With r2SCAN+D4, we obtain for the (001) surface of YbBr2 in Pnnm (10.6 Å film) (remark: 4f levels left out) an electron affinity χ of 1.9 eV. Calculations on the (112̄0) face of rhombohedral Ba₂AuO₂I in R3̄m, no. 166 (film thickness 4.3 Å) with HSE06 yield an electron affinity χ of 1.1 eV. Calculations on a sheet of ordered Hf₀.₆Ti₀.₄S₂ with vdW-DF yield an electron affinity χ of 5.7 eV. Calculations on the (010) face of monoclinic KCN in Cc, no. 9 (film thickness 4.4 Å) with LDA yield an electron affinity χ of 1.2 eV. With HSE06, we obtain for the (112̄0) face of rhombohedral Ga₂Al₂N₃P in R3m, no. 160 (film thickness 8.2 Å) an electron affinity χ of 3.5 eV. Calculations on the (11-20) surface of Y2CF2 in P-3m1 (10.9 Å film) with MS1 yield an electron affinity χ of 1.6 eV. With HSE06, we obtain for a sheet of Te₂SeO₇ an electron affinity χ of 4.5 eV. Calculations on a sheet of monoclinic AsSe₂ in C2, no. 5 (2L) with rVV10 (remark: doubtful) yield an electron affinity χ of 4.1 eV.